Simulation summary

PBE+D3 predicts that neutral N$_{i}$ in hcp elemental magnesium (P6$_3$/mmc, No. 194) (36-atom cell) has a density of states within about 0.4 eV of the Fermi level of 0.328 states/eV per atom.
GGA-PBE predicts that a sheet of Hf3TaTeSe7 (remark: doubtful) has a density of states within about 0.4 eV of the Fermi level of 0.321 states/eV per atom.
Stillinger-Weber (force field) gives Zn$_2$SeTe (P3m1, No. 156) a volume of 25.6 Å³ per atom.
GGA-PBE gives neutral Sb$_{Bi}$ in monoclinic bismuth antimonate (C2/c, No. 15) (36-atom cell) a mean outward shift of the defect site's first shell of neighbours of -0.023 Å and a largest shift of a host atom of 0.090 Å.
LDA predicts that a neutral Nb vacancy in V2NbN3 (P-6m2) (24-atom cell) has a density of states within about 0.4 eV of the Fermi level of 0.363 states/eV per atom, a net spin moment of the cell of 0.004 μB and a largest spin moment on one atom of 0.000 μB.
GGA-PBEsol gives Mo$_{Nb}$ in yttrium orthoniobate (YNbO$_4$) (P2/c, No. 13) (1 in 4) a net spin moment of the cell of 1 μB and a largest spin moment on one atom of 0.732 μB.
GGA-PBEsol predicts that Si12C10SnGe (Amm2) has a density of states within about 0.4 eV of the Fermi level of 0.073 states/eV per atom and an energy of mixing from Si6C5Ge and Si6C5Sn in the Pmm2 structure of 3.223 meV/atom.
GGA-PBEsol gives a sheet of CrOBr an ionization energy of 5.15 eV.